r²SCAN predicts that RhZr2 (I4/mmm, No. 139) (remark: metallic, and in good metals electrons carry most of the heat) has a bulk over shear modulus of 2.60, a longitudinal sound speed of 5.10 km/s, a transverse sound speed of 2.57 km/s, a mean sound speed of 2.88 km/s, a Debye temperature of 320 K and a minimum lattice thermal conductivity of 0.79 W/(m K). When RhZr2 (I4/mcm) is measured, the Debye temperature is 212 K (calorimetric).
r²SCAN gives AgHfSc2N (P4/mmm, No. 123) (remark: metallic, and in good metals electrons carry most of the heat) a bulk over shear modulus of 1.58, a longitudinal sound speed of 5.68 km/s, a transverse sound speed of 3.33 km/s, a mean sound speed of 3.69 km/s, a Debye temperature of 427 K and a minimum lattice thermal conductivity of 1.0 W/(m K).
r2SCAN+rVV10 predicts that Sc4Te4Se (C2/m, No. 12) (remark: metallic, and in good metals electrons carry most of the heat) has a bulk over shear modulus of 1.45, a longitudinal sound speed of 4.38 km/s, a transverse sound speed of 2.62 km/s, a mean sound speed of 2.90 km/s, a Debye temperature of 292 K and a minimum lattice thermal conductivity of 0.61 W/(m K).
r2SCAN+rVV10 gives Eu5Bi3 (P63/mcm) (remark: metallic, and in good metals electrons carry most of the heat) a bulk over shear modulus of 1.45, a longitudinal sound speed of 2.85 km/s, a transverse sound speed of 1.71 km/s, a mean sound speed of 1.89 km/s, a Debye temperature of 173 K and a minimum lattice thermal conductivity of 0.33 W/(m K).